| formula | symmetry | system | theory | remark | result |
|---|---|---|---|---|---|
| Na3W5 | No. 155 | - | GGA-PBE | doubtful: the cell and its end members may not have kept one structure | energy of mixing from Na and W in the Pm-3n structure 1340 meV/atom |
| LuNi4As2(001) | No. 136 | 5.6 Å film | GGA-PBEsol | - | density of states within about 0.2 eV of the Fermi level 0.981 states/eV per atom |
| Ga4AlN3P2(11-20) | No. 160 | 6.8 Å film | r²SCAN | doubtful: it includes the strain energy of another functional's geometry | surface energy 0.6 J/m² |
| MgTaNbO6 | P42nm | (100) surface, 7.2 Å film | GGA-PBE | - | surface energy 0.9 J/m² |